Computed values

Within r2SCAN meta-GGA, Ti5Re3 (Pmm2) is found to have a volume of 15.7 Å³ per atom.